DFT results

HSE06 run on Si, interstitial W atom (Wᵢ), charge +1, spin 1/2, about C3v symmetry, nucleus: Si with 4 Si at 2.34 to 2.38 Å and 1 W at 2.50 Å, 2.5 Å from the atom with the most spin (remark: sensitive to the k-mesh; rough, as it's sensitive to the k-mesh; the isotropic part lacks core polarization) finished: weakest principal silicon-29 hyperfine coupling = 44.8 MHz, middle principal silicon-29 HFC value by magnitude = 47.4 MHz, ²⁹Si HF tensor principal value Aii (largest in magnitude) = 47.4 MHz